DFT results

We ran GGA-PBE on CdZnO₂ in No. 123 (remark: doubtful) and found that its density of states within about 0.2 eV of the Fermi level is 0.040 states/eV per atom.
We ran GGA-PBEsol on Co2CuNi in Cmmm and found that its volume is 10.6 Å³ per atom.
We ran PET-OMAD-S (machine-learned potential) on LiSbTe₂ in No. 166 ((0001) biaxial strain, ε = -2%) and found that its volume is 26.6 Å³ per atom.
When WHfSiGe in No. 47 is calculated with MACE-MPA-0 (machine-learned potential), the volume is 16.4 Å³ per atom.
When K₂Ge₂CS in No. 156 is calculated with GGA-PBE, the volume is 21.6 Å³ per atom.
We ran RPBE on lonsdaleite (C) in No. 194 ((10-10) biaxial strain, ε = -4.5%) and found that its calculated smallest direct gap is 3.918 eV. Experiment gives unstrained C (diamond, Fd-3m) a smallest direct gap of 7.3 eV (298 K).
We ran PET-OMAD-S (machine-learned potential) on GaP in No. 187 and found that its formation energy is 0.07 eV per atom. Experiment gives GaP (cubic, F-43m) a formation enthalpy of -102.5 kJ/mol (298 K).
We ran PET-OMat-S (machine-learned potential) on Ga₂Co₃Mn₃ in No. 115 and found that its lowest optical phonon at the zone centre (negative if imaginary) is 129.6 cm⁻¹.
When Cd₃STe₂ in No. 8 ((001) biaxial strain, ε = +2.4%) is calculated with Stillinger-Weber (force field), the energy relative to the unstrained cell is 9.761 meV/atom and the mean in-plane stress, positive in tension is 2.074 GPa.
We ran HSE on ZnBi2O6 in Pmn21 and found that its calculated band gap is 0.65 eV. Measurements on ZnBi2O6 (P42/mnm) find a band gap of 1.8 eV (approximate, n-type conducting).
We ran CHGNet 0.3.0 (machine-learned potential) on Zn₂CdSb₂ in No. 164 and found that its volume is 25.3 Å³ per atom.
When NiPtFe₂ in No. 166 is calculated with vdW-DF-cx, the magnetic moment is 1.59 μB per atom.